First-principles data

compound & symmetry & theory & remark & result \\
\hline
PuCs$_2$O$_2$F$_4$ & C2/m, #12 & r2SCAN & - & local magnetic moment on Pu 1.66 Bohr magnetons; local magnetic moment on O -0.10 Bohr magnetons \\
Rh$_{12}$Ce$_4$Si & Im-3m, #229 & HSE06 & - & calculated band gap E$_g$ 0.00 eV \\
Ti5NbMn6 & Immm & r2SCAN & - & electric field gradient (EFG) V$_{zz}$ at niobium nuclei 0.55 ×10²¹ V/m²; asymmetry parameter of the electric field gradient at Nb 0.19; Nb quadrupolar coupling constant C$_Q$ (absolute value) 4.26 MHz; highest ν$_{NQR}$(Nb) 0.707 MHz \\
SrAuSi2 & P21/m & r2SCAN & - & real part of the dielectric function at 633 nm 3.7; imaginary part of the dielectric constant at a wavelength of 633 nm 19 \\
AlV$_3$Zr$_2$ & R-3m, #166 & r2SCAN & - & normalized volume derivative of the magnetic moment, (V/M)(dM/dV) 3.49; bulk modulus 102 GPa \\
half-Heusler FeTiSb & - & r2SCAN & - & C$_{abs}$/V of a small sphere in water (400–700 nm) 8.1 μm²/μm³; C$_{abs}$/V of a small sphere in water (700–1350 nm) 4.0 μm²/μm³ \\
CuI & P3m1 & r2SCAN shifted to the HSE06 gap+SOC & - & calculated blueshift of the absorption onset from the bandgap 0.23 eV; absorption threshold for vertical transitions at α = 10 μm⁻¹ 3.89 eV; coefficient of direct absorption for 589 nm light 0.00 per μm; η$_{max}$ of an ideal 0.5 μm thick solar cell (direct transitions only) 5.7 % \\
MgLaKBr$_6$ & P-31c, #163 & r2SCAN+SOC & - & valence-band spin-splitting energy 0.00 meV; valence-band spin-splitting constant 0.00 eV Å; spin splitting of the conduction band 0.00 meV; conduction-band spin-splitting coefficient α 0.00 eV Å \\
NpYCs$_2$Se$_4$ & P2/m, #10 & r2SCAN+rVV10 shifted to the HSE06 gap & - & calculated blueshift of the absorption onset from the bandgap 0.02 eV; absorption threshold for vertical transitions at α = 10 μm⁻¹ 2.42 eV; coefficient of direct absorption for 589 nm light 6.3 per μm; η$_{max}$ of an ideal 0.5 μm thick solar cell (direct transitions only) 29.2 % \\
Ta$_2$CaO$_6$ & C2/m, #12 & r2SCAN & - & second-order elastic constant C$_{44}$ 53.7 GPa; second-order elastic constant C$_{55}$ 71.5 GPa; second-order elastic constant C$_{66}$ 51.0 GPa; second-order elastic constant C$_{15}$ 27.7 GPa; second-order elastic constant C$_{25}$ 6.5 GPa; second-order elastic constant C$_{35}$ 0.3 GPa \\
SnIn$_3$Na$_3$O$_8$ & R-3m, #166 & r2SCAN & - & Sn 5p PDOS per atom integrated over occupied states 0.9; occupied Sn 5p band center relative to the valence band maximum -2.90 eV; O 2p PDOS per atom integrated over occupied states 5.0; occupied O 2p band center relative to the valence band maximum -1.50 eV \\
La$_3$AtO$_7$ & Cmcm, #63 & r2SCAN & - & effective mass of holes in the c direction 1.1 mₑ; m$_h$* (∥ a) 1.9 mₑ; b-axis hole mass m$_h$,b 2.7 mₑ \\
C$_{14}$H$_{14}$B$_2$N$_2$O$_{12}$Pt & P-1, #2 & r2SCAN+rVV10 & - & calculated minimum direct band gap with spin-orbit coupling 1.69 eV \\
Ga$_3$Zn$_4$ & Immm, #71 & r2SCAN & elastically unstable & second-order elastic constant C$_{44}$ -1.0 GPa; second-order elastic constant C$_{55}$ 32.5 GPa; second-order elastic constant C$_{66}$ -5.6 GPa \\
CoLaB$_5$O$_{10}$ & P2$_1$/c, #14 & r2SCAN+U & - & local magnetic moment on Co 2.63 Bohr magnetons \\
BaSr2Al2As4 & C2/m & r2SCAN+rVV10 & - & calculated E$_g$ (direct) 0.72 eV \\